formula & symmetry & system & theory & remark & result \\
\hline
Si & Fd-3m & interstitial Cl at the Lomer edge dislocation, Burgers vector 1/2⟨110⟩, line along ⟨110⟩, glide plane (001), core structure: 5/7 ring, one defect per 15.4 Å of line & DFT (r2SCAN) & not checked against measurements; the crystal between the cell's cores is strongly sheared & Fermi level above the bulk VBM at which the defect in the bulk changes between charge states +1 and 0 0.74 eV \\
Rh5B4 & P6_3/mmc & after r2SCAN structural relaxation & LAK + Boltzmann transport with a constant mean free path & not checked against measurements & transverse orbital magnetoresistance Δρ/ρ at Bλ = 100 T nm (averaged over three axes) 2.4 %; transverse orbital magnetoresistance Δρ/ρ at Bλ = 1000 T nm (averaged over three axes) 56 %; orbital magnetoresistance with field parallel to current (average of three axes, B times mean free path = 100 T nm) 1.2 %; orbital magnetoresistance with field parallel to current (average of three axes, B times mean free path = 1000 T nm) 18 % \\
Σ29 (520)[001] symmetric tilt grain boundary in diamond-cubic Ge & - & - & DFT (r2SCAN) & may depend on the cell's size & radius of the largest empty sphere, measured to the nearest atom center 2.69 Å \\
a free-standing (112) film of 8 cation layers cut from tetragonal (P42/nmc) ZrO2 & - & indexed on a 3.6 × 3.6 × 5.2 Å cell, with 2 H2O taken up on each face per 37 Å² cell & r²SCAN on r²SCAN+rVV10 geometries & not checked against measurements; it may have no barrier to the lower form; sensitive to the arrangement of H; only metastable & unsigned vacuum potential jump ΔV_vac between opposite faces 0.00 eV \\
Mg-substituted ZnO in the rocksalt structure (Mg cation-site fraction 33.3%) & - & fully relaxed Zn32Mg16O48 supercell, one special quasi-random structure & r²SCAN+rVV10 & - & cell volume per cation 18.99 Å3 \\
a-TiO2 with a surface OH coverage of 4.1 per nm² & - & reaction [C2H5O]* + MoO2Cl2 → Cl* + [C2H5O]MoO2Cl at a full inhibitor layer of ethanol (bound by EtOH + OH* → C2H5O* + H2O; 4.1 per nm²), surface cell area 1.46 nm² & optB88-vdW//r²SCAN+rVV10 & not checked against measurements; in the adsorbed product the ligand only bridges to the surface; one patch of a glass that a learned potential made & final-state energy with products adsorbed, relative to reactants at infinite separation -0.99 eV \\
Mo(110), with half a layer of O in threefold hollows (2×1) & - & surface Mo atom (bonded to O and 10 Mo, and to 2 O and Ru of the adsorbate; 1.0 Å below the adsorbate-free surface's top heavy atom) beside reacted RuO4 (split into O3Ru (on Mo) and O (on Mo)), coverage 0.89 per nm² & r²SCAN+rVV10 & other products may be lower & Mo-O bond distance 2.02 Å; minimum Mo–Mo bond length 2.61 Å; longest Mo-Mo bond distance 3.26 Å; shortest Mo–O bond length to the adsorbate 2.11 Å; maximum bond length r_max(Mo–O_ads) 2.12 Å; bond length between surface Mo and adsorbate Ru 2.66 Å \\
threefold-coordinated Ge atom with one dangling bond and three Ge neighbours, near the interface between GeO2 and Ge(001) & - & 0.9 Å into the Ge from interface 1, total charge 0, reaction: Ge• + H2 → Ge-H + H & DFT (r2SCAN) & one path at one site in one model; not checked against measurements & Ea (forward) 1.47 eV \\
a-In–Ga–Zn–O with cation ratio In:Ga:Zn = 2:1:1 & - & O atom (of a hydroxyl; neighbours Ga at 1.89 Å (which has 4 O), Zn at 2.04 Å (5 O); H at 1.005 Å; 1.0 Å from the defect) at interstitial H (charge +1; as a hydroxyl; nearest metals Zn at 2.3 Å, Ga at 2.4 Å, Zn at 2.9 Å, Zn at 3.0 Å and In at 3.0 Å) & HSE06 on r²SCAN geometries & such values missed their lab check; a learned potential made the glass; the structure isn't a minimum in HSE06; the sign means little, as η is near 1 & oxygen-17 quadrupolar coupling C_Q -4.29 MHz; quadrupole asymmetry parameter η 0.95 \\
monoclinic (P21/c) HfO2 with Sn on 25% of the cation sites & - & stress-free, one quasi-random Hf24Sn8O64 cell & hybrid DFT (HSE06) & not checked against measurements & mean electronic dielectric constant 4.22 \\
clean (110) surface of RuAl & - & C atom (in C4H12N2Si; bonded to 3 H and N; one of 4 alike) of reacted SiH2(NMe2)2 (split into C4H12N2Si (on Al and Ru) and 2 × H (on Ru)), surface concentration Γ = 1.00 nm⁻² & r²SCAN+rVV10 & other products may be lower & min. C-H bond distance 1.09 Å; length of the longest carbon–hydrogen bond 1.10 Å; C-N bond distance 1.46 Å; height relative to the topmost heavy atom of the surface before adsorption 4.0 Å \\
H interstitial in amorphous In-Zn-O (In:Zn = 1:1) & - & site average & HISS & a learned potential made the glass; not checked against measurements; leaves out levels buried in the valence band, so may be too shallow; some of its traps are shallow in r2SCAN, and may ionise in a larger cell & filled Kohn-Sham defect level relative to the conduction band minimum (charge -1, as a hydroxyl beside two trapped electrons) -0.99 eV \\